Computed values

Crystal & Symmetry & Case & Method & Remark & Result \\
\hline
ruthenium metal (Ru) & P6₃/mmc & Cd_Ru at the unstable stacking fault along the 1/3[11̄00] slip path on (0001) & r2SCAN & not checked against measurements; the reference site may not be converged & segregation energy (on the site nearest the fault plane, negative if bound) -0.866 eV; change in the fault energy per 1% of sites (estimated for a dilute random solution) -36.2 mJ/m² \\
molybdenum (Mo) & Im3̄m & helium interstitial at a coherent twin boundary (CTB) lying on (112) & RPBE on r2SCAN geometries & not checked against measurements; may not be converged with the cell's size & segregation energy (on the lowest site in the fault, negative if bound) -0.778 eV \\
silicon carbide (SiC) & F4̄3m & Ge_C at the (111) CTB, a rotation twin, charge 0 & r2SCAN & not checked against measurements & segregation energy (on the site nearest the fault plane, negative if bound) -0.026 eV; change in the fault energy per 1% of sites (estimated for a dilute random solution) 0.5 mJ/m² \\
Co/Si-terminated CoSi(100) with one Si atom in the outermost plane replaced by Pt & - & - & rev-vdW-DF2 & this method missed its lab check on pure metals & segregation energy (from the like site 4.4 Å deep, negative if this site is favored) -0.71 eV \\
gallium antimonide (GaSb) & F4̄3m & Cd_Ga at the ISF on the (111) plane, charge -1 & HSE06 on r2SCAN geometries & not checked against measurements & segregation energy (on the site nearest the fault plane, negative if bound, from the side of the polar fault on which the guest's energy is lower) -0.012 eV \\
Al3Sc & Pm-3m & W on Al's site at the antiphase boundary on (111), with a shift of 1/2[1-10] & PBEsol on rescaled r2SCAN geometries (VASP) & not checked against measurements & segregation energy (on the site nearest the fault plane, negative if bound) -0.044 eV; segregation energy (on the lowest site near the fault, negative if bound) -0.913 eV \\
gallium(III) nitride (GaN) & P6₃mc & Si substituting for Ga at the I1 intrinsic stacking fault on (0001), charge +1 & r2SCAN & not checked against measurements & segregation energy (on the site nearest the fault plane, negative if bound, from the side of the polar fault on which the guest's energy is lower) 0.003 eV; segregation energy (on the lowest site near the fault, negative if bound, from the side of the polar fault on which the guest's energy is lower) -0.001 eV \\